Formula, Symmetry, Functional, Density [g/cm³], Cohesive energy [eV/atom]
GdNO2Th, #164, r2SCAN+rVV10, 9.57, 7.44